DFT results

Formula	Space group	Method	Result
thorium copper phosphide ThCu2P2	P-3m1, #164	a constant relaxation time in r2SCAN with spin-orbit coupling	Seebeck coefficient without doping at 600 K -70 μV/K; Seebeck coefficient with 10²¹ electrons per cm³ at 600 K from the bands alone -58 μV/K; Seebeck coefficient with 10²¹ holes per cm³ at 600 K from the bands alone 104 μV/K
Ti3Ta2Mo2Zn	P4/mmm	isotropic Eliashberg theory in PBEsol	superconducting temperature by isotropic Eliashberg theory 9.5 K
Li-Sr compound Li5Sr	P6/mmm, #191	r2SCAN	net magnetic moment 0.0 μB/atom
Pd-Hg compound Pd3Hg2	I4/mmm, #139	r2SCAN	resistivity at 300 K of a square wire 8 nm wide in r2SCAN 19.6 μΩ cm